formula  space group  theory  result  observed
FePd2Au  P4/mmm, #123  r2SCAN meta-GGA  max. atomic moment 3.43 μB; Js 0.75 T; Fermi-level spin polarization magnitude 40 %; ferromagnetic stabilization energy relative to the lowest competing magnetic order 13 meV per magnetic atom  -
LaNiO3  Pnma, #62  r2SCAN meta-GGA  max. atomic moment 0.98 μB; Js 0.21 T; Fermi-level spin polarization magnitude 100 %; ferromagnetic stabilization energy relative to the lowest competing magnetic order 13 meV per magnetic atom  -
CuFe3O6  R3, #146  r²SCAN+U  max. atomic moment 3.90 μB; Js 0.35 T; ferromagnetic stabilization energy relative to the lowest competing magnetic order -129 meV per magnetic atom  -
MnTe  Cm, #8  r2SCAN meta-GGA  max. atomic moment 4.37 μB; Js 0.00 T; ferromagnetic stabilization energy relative to the lowest competing magnetic order -92 meV per magnetic atom  MnTe (NiAs type, P63/mmc): ordered moment 5 μB (for Mn)
EuIrZn2  Cmcm, #63  r2SCAN meta-GGA  max. atomic moment 6.68 μB; Js 0.00 T; Fermi-level spin polarization magnitude 0.0 %; ferromagnetic stabilization energy relative to the lowest competing magnetic order -10 meV per magnetic atom  -
CoRh2Zn  P4/mmm, #123  r2SCAN meta-GGA  max. atomic moment 2.40 μB; Js 0.82 T; Fermi-level spin polarization magnitude 57 %; ferromagnetic stabilization energy relative to the lowest competing magnetic order 58 meV per magnetic atom  -
Cr3V16O18F2  P-1, #2  r²SCAN+U  max. atomic moment 3.14 μB; Js 0.11 T  -
ZnNi3CoO4(PO4)  Cm, #8  r2SCAN meta-GGA  max. atomic moment 2.63 μB; Js 0.17 T; ferromagnetic stabilization energy relative to the lowest competing magnetic order -169 meV per magnetic atom  -